Simulation summary

* amorphous InGaZnO4, O atom (bonded to 1 In, 2 Ga and 1 Zn; 3.55 Å from the defect) at interstitial H (charge -1; as a hydroxyl; nearest metals Zn at 2.3 Å, Ga at 2.3 Å, In at 2.6 Å, Ga at 2.7 Å and Ga at 3.2 Å): DFT (r2SCAN) (remark: such values missed their lab check; a learned potential made the glass; it may ionize in a larger cell; metals trap two of the electrons, and in HSE06 such forms are almost never as stable as charge +1; includes a lasting rearrangement of the glass; the sign means little, as η is near 1) C_Q (e²qQ/h) of ¹⁷O 3.28 MHz, asymmetry η_Q of the quadrupole coupling tensor 0.95